Calculated properties

Compound	Symmetry	Functional	Mean atomic volume [Å^3/atom]
Mg4SSeTe2	Pm	PBEsol	28.5